Computed values

r2SCAN+rVV10 run on clean MgO(100) surface with an adsorbed Co_5 cluster, no reaction with the surface (remark: this method missed its lab check; the flat form isn't level) finished: energy of the heaped or upright form less the flat-lying form = -1.26 eV
r2SCAN with a full core hole run on amorphous In-Zn mixed oxide with a molar In-to-Zn ratio of 1:1, O atom (neighbours In at 2.11 Å (which has 5 O), In at 2.18 Å (5 O), In at 2.28 Å (5 O), In at 2.46 Å (6 O)), undefected host, quenched structure no. 3, broadening width 1 eV, energies corrected to reproduce the experimental peak in ZnO (remark: such values missed their lab check; a learned potential made the glass) finished: leading-edge position of the O K-edge XAS at σ_abs = 0.25 Mb = 531.51 eV, E_centroid (O K-edge XAS, 528–548 eV) = 537.64 eV, E_peak (O K-edge XAS, peak 1 of 3) = 533.3 eV, hν at the 2nd of 3 O K-edge absorption maxima = 535.4 eV, O K-edge XANES peak position (peak 3 of 3) = 544.9 eV